Calculated properties

* Cr3Si-type triniobium aluminide, Au atom occupying a Nb lattice site (AuNb), 1 of 24 replaced: DFT-r2SCAN energy of substitution -0.66 eV
* La3Zn2Sn2 (Immm), neutral O interstitial, 35-atom cell: N12 density of states within about 0.4 eV of the Fermi energy 0.896 states/eV per atom
* ThCrS3 (001) (Pnma), film 11.7 angstroms in thickness: DFT-PBEsol (remark: not the ground state) magnetic moment per atom 0.60 μ_B/atom
* Ca2CoNaN (P4/mmm): DFT-r2SCAN density of states within about 0.4 eV of the Fermi energy 0.498 states/eV per atom